orthorhombic NiIrO4 (nickel iridium oxide) in Cmmm by a learned potential, on slabs that it relaxed and DFT didn't → average surface energy of the equilibrium crystal shape from slabs relaxed with a machine-learned potential rather than DFT 1.33 J/m2, area fraction of the dominant facet family in the Wulff shape (MLIP-relaxed slabs, no DFT relaxation) 40 %, equilibrium morphology flatness from MLFF-optimised slabs without DFT re-optimisation 1.505, Wulff shape elongation (MLIP-relaxed slabs, no DFT relaxation) 1.1, sphericity of the equilibrium crystal shape from slabs relaxed with a machine-learning potential rather than DFT 0.88
orthorhombic NbWMo intermetallic in Fmm2 by r²SCAN → mean atomic volume 16 Å^3/atom
hexagonal NaMgBi intermetallic in P-62m by r²SCAN+rVV10 → mean atomic volume 27 Å^3/atom
monoclinic SnIrSe (tin iridium selenide) in P21/c by r²SCAN+rVV10 → rigidity modulus 82 GPa, Young's modulus (Y) 204 GPa
Na2Se2O7 in P-1 by HSE06 → calculated direct band gap 5.23 eV, calculated band gap including spin-orbit coupling 5.13 eV
tetragonal MgAs2O4 in P42/mbc by r²SCAN → formation energy -1.8 eV/atom
orthorhombic Sc5Sn4 intermetallic in Pnma by r²SCAN → net spin moment 0.0 μB per atom
CdSe2O5 in C2/c by G0W0 from r²SCAN (with r²SCAN's spin-orbit coupling added) → calculated minimum direct band gap (G0W0+SOC) 5.62 eV, calculated energy of the minimum direct gap above Eg in G₀W₀ with SO coupling 0.19 eV
tetragonal PbZr2O2 (lead zirconium oxide) in I4/mmm by GGA-PBEsol → rigidity modulus 44 GPa, Young's modulus (Y) 119 GPa
tetragonal Zn2SnO4 (zinc tin oxide) in P4122 by r²SCAN → energy gain upon hole self-trapping 0.426 eV, energy of the self-trapped hole level above the valence band maximum 1.09 eV
tetragonal Cu16HgZn7Ge8S32 in P-42m by r²SCANh → calculated VBM–CBM gap 1.5 eV
AuHf6Mo11O48 in P1 by HSE06 → calculated VBM–CBM gap 2.2 eV
triclinic Cu16Zn8CoSn7Se24S8 in P1 by r²SCAN → formation energy -0.5 eV/atom
Th2Cu2In in Cmmm by r²SCAN → crystal density 10.17 g cm⁻³, energy above the lowest-energy combination of other phases -15 meV/atom, cohesive energy (E_coh) 4.72 eV/atom, total density of states (TDOS) at EF 0.72 per eV per atom
cubic Na8SnSb4 (sodium tin antimonide) in Fd-3m, (111) surface by r²SCAN+rVV10 → γ_surf 0.3 J/m2
TiCuGa2 in P4/mmm by r²SCAN+rVV10 → bulk modulus B 135 GPa
monoclinic In5As3Se3 in Cm by HSE06 → formation energy -0.5 eV/atom
orthorhombic CdBeTe2 (cadmium beryllium telluride) in Pna21 by NEVPT2 → ligand-field excitation energy to the ⁴T_1(F) state of cobalt(II) 0.646 eV, energy of the ⁴T_1(⁴P) absorption band of Co²⁺ 2.25 eV
triclinic PdGa24B7N32 in P1 by r²SCAN → mean atomic volume 10 Å^3/atom
triclinic Ca7AgPd8Te8O48 in P-1 by r²SCANh → formation energy -1.4 eV/atom
cubic Hf3Zr3N (hafnium zirconium nitride) in Fd-3m by r²SCAN → net spin moment 0.3 μB per atom
cubic MgCuIn intermetallic in F-43m, (211) surface by r²SCAN+rVV10 → γ_surf 1.1 J/m2
orthorhombic Th2Si3 (thorium silicide) in Imm2 by r²SCAN → mean atomic volume 23 Å^3/atom
PbGa2Te2Se2 in Pccn, no spin by HSEsol → calculated VBM–CBM gap 1.8 eV
monoclinic Ca2Ti3O8 (calcium titanium oxide) in C2/m by r²SCAN → electron polaron level depth (E_CBM − ε_pol) 1.41 eV, self-trapping energy of the electron polaron 0.53 eV, E_CBM − E_level for an electron self-trapped on titanium 1.41 eV
SmMnB4 in Pbam by r²SCAN → bulk modulus B 179 GPa
L21 GdPd2In by r²SCAN → net spin moment 0.0 μB per atom
Cd2SnO4 in R-3, (10-10) surface by r²SCAN → γ_surf 0.8 J/m2
orthorhombic Hg2CdTe2S in Cmc21, point defect Na(i) by a hydrogen-like model (on r²SCAN+rVV10's band mass) (remark: a hydrogen-like estimate) → donor ionisation energy (EC − ED) 0.00 eV, min(ET − EV, EC − ET) for the deepest defect level 0.00 eV
monoclinic KAsSe2 in Cc by DD-RSH-CAM with spin-orbit coupling → calculated excess of the smallest direct bandgap over the fundamental bandgap at the DD-RSH-CAM level 0.12 eV
beta-CrPO4 in Cmcm, (112) surface by r²SCAN+U+rVV10 → IP 7.3 eV
orthorhombic AgMg2InS4 (silver magnesium indium sulfide) in Pmn21 by DD-RSH-CAM with spin-orbit coupling → calculated VBM–CBM gap 3.7 eV